First-principles data

We ran r²SCAN+U+rVV10 on Ba1 La1 Mn1 O4 in I4mm, No. 107 (remark: the magnetic order is undecided) and found that its magnetic moment is 0.57 μB/atom.
We ran DFT (PBE) on CaZrO2 in P63/mmc and found that its magnetic moment is 0.00 μB/atom.
We ran r²SCAN+U on Li5Fe2O8 in P2 and found that its magnetic moment is 0.00 μB/atom.
When CeCo2P2 in P4/nmm is calculated with DFT (r2SCAN) (remark: the magnetic order is undecided), the magnetic moment is 0.00 μB/atom.
We ran DFT (r2SCAN) on Gd1 Pt1 Sb1 in P63mc, No. 186 and found that its magnetic moment is 2.34 μB/atom.
We ran DFT (r2SCAN) on Ba1 O6 Pb1 V2 in I4mm, No. 107 and found that its magnetic moment is 0.00 μB/atom.
When Co2 O13 V4 in C2/m, No. 12 is calculated with r²SCAN+U, the magnetic moment is 0.00 μB/atom.
When C1 Mg1 Sm3 in Pm-3m, No. 221 is calculated with DFT (r2SCAN) (remark: 4f moments left out), the magnetic moment is 0.21 μB/atom.
When Pb2V5O8(PO4)3 in P1 is calculated with r²SCAN+U (remark: the magnetic order is undecided), the magnetic moment is 0.00 μB/atom.
We ran rev-vdW-DF2 on Bi1 I2 Te1 Tl1 in P21/m, No. 11 and found that its magnetic moment is 0.00 μB/atom.
When Ce3 Cl6 O4 Ta1 in P63/m, No. 176 is calculated with r²SCAN+rVV10 (remark: the magnetic order is undecided), the magnetic moment is 0.00 μB/atom.
We ran DFT (r2SCAN) on LiSrVO4 in Fdd2 and found that its magnetic moment is 0.00 μB/atom.
When C2 O4 Rb2 in Pbam, No. 55 is calculated with DFT (r2SCAN), the magnetic moment is 0.00 μB/atom.
We ran DFT (r2SCAN) on HfPtGa in P63/mmc and found that its magnetic moment is 0.00 μB/atom.
When Cr1 F6 Mn1 Rb2 in P4/mmm, No. 123 is calculated with r²SCAN+U, the magnetic moment is 0.00 μB/atom.
We ran PBE0 on F6 Ga1 Li1 Pb1 in P-31c, No. 163 and found that its magnetic moment is 0.00 μB/atom.
When NaNi2AlO6 in P-31m is calculated with r²SCAN+rVV10, the magnetic moment is 0.00 μB/atom.
We ran r²SCAN+rVV10 on K2NiO3 in Immm and found that its magnetic moment is 0.00 μB/atom.
We ran DFT (PBE) on Mn4Co4NiSn in R-3m and found that its magnetic moment is 1.80 μB/atom.
We ran r²SCAN+rVV10 on YMoSbO6 in P-421m and found that its magnetic moment is 0.00 μB/atom.
When V4Ni5Sb5 in I-4 is calculated with r²SCAN+rVV10 (remark: the magnetic order is undecided), the magnetic moment is 0.00 μB/atom.
We ran DFT (r2SCAN) on MgZn2-type CeOs2 and found that its magnetic moment is 0.00 μB/atom.
When Co3 F15 Hf2 in P2/m, No. 10 is calculated with r²SCAN+U, the magnetic moment is 0.00 μB/atom.
When EuRh5InAs2 in P4/mmm is calculated with DFT (PBE), the magnetic moment is 0.00 μB/atom.
We ran rev-vdW-DF2 on Cs2 Se1 in Fdd2, No. 43 and found that its magnetic moment is 0.00 μB/atom.
We ran DFT (r2SCAN) on Co1 Fe1 O5 P1 in C2/c, No. 15 and found that its magnetic moment is 0.00 μB/atom.
We ran r²SCAN+rVV10 on Hf1 S1 Se2 in P21/m, No. 11 and found that its magnetic moment is 0.00 μB/atom.
We ran DFT (r2SCAN) on Co2 Ga2 Mn1 in P-3m1, No. 164 and found that its magnetic moment is 0.00 μB/atom.
We ran DFT (r2SCAN) on LaIr3Ge2 in P6/mmm and found that its magnetic moment is 0.00 μB/atom.
We ran DFT (r2SCAN) on Fe1 K2 Se4 Zr1 in P2/m, No. 10 and found that its magnetic moment is 0.00 μB/atom.
When Be1 Sc1 Si1 in I41md, No. 109 is calculated with DFT (r2SCAN), the magnetic moment is 0.00 μB/atom.
We ran DFT (r2SCAN) on K2Li4Te3 in I4/mmm and found that its magnetic moment is 0.00 μB/atom.